a-Al2O3 functionalized with OH at 7.2 groups/nm², Ga atom (bonded to 3 C, and to O of the surface) of intact adsorbed GaEt3, coverage 0.90 × 10¹⁴ cm⁻² by r2SCAN+rVV10 (remark: one small patch, and a learned potential made the glass; the surface is metastable, as it has a lower form) → shortest bond length Ga-C 1.98 Å, longest bond length Ga-C 2.02 Å, bond length Ga-O (to the surface) 2.07 Å, height above the adsorbate-free surface's top heavy atom 0.8 Å
α-cristobalite SiO2(101) with 4.9 Q³ silanols/nm², Ga atom (bonded to 3 C, and to O of the surface) of intact adsorbed GaMe3, coverage 0.61 × 10¹⁴ cm⁻² by r2SCAN+rVV10 → shortest bond length Ga-C 1.97 Å, longest bond length Ga-C 1.98 Å, bond length Ga-O (to the surface) 2.26 Å, height above the adsorbate-free surface's top heavy atom 1.6 Å